First-principles data

## tetragonal Bi2O2Se(101) with a trigonal Ag2F(01-11) overlayer
r2SCAN+rVV10 results
shortest distance across: 2.36 Å
interface dipole: 0.888 eV

## monolayer phosphorene/Zr(0001) interface
r2SCAN+rVV10 results
remark: the sheet didn't stay whole
unrelaxed work of separation: 4.83 J/m²
spacing: 1.93 Å
work function of the contact: 4.36 eV
change of vacuum level on adding the sheet: 0.141 eV

## 1L-ZrSSe/1L-PtSSe
r2SCAN+rVV10 with HSE06 band edges results
electron barrier from the lower sheet into the upper: -0.989 eV

## R-3m TlBiS2(0001) on R-3m Sb2Te3(0001)
r2SCAN+rVV10 results
work of separation: 0.267 J/m²
shortest distance across: 3.46 Å
interface dipole: -0.229 eV

## cubic LaMg(100) with a tetragonal W2B(211) overlayer, fit 2
r2SCAN+rVV10 results
work of separation: 3.14 J/m²
shortest distance across: 2.66 Å
contact potential: 2.49 eV

## a-Lu0.9La0.1O1.5 deposited on GaN
dielectric-dependent PBE0 results
remark: a learned potential made the glass
calculated insulator gap: 5.42 eV

## film of Cd(0001) on YF3(111)
r2SCAN+rVV10 results
spacing: 2.37 Å

## cubic BaF2(110) covered by monoclinic Ga2Se3(010), fit 2
r2SCAN+rVV10 with HSE06 band edges results
valence offset (film less substrate): 3.84 eV
conduction offset (film less substrate): -2.94 eV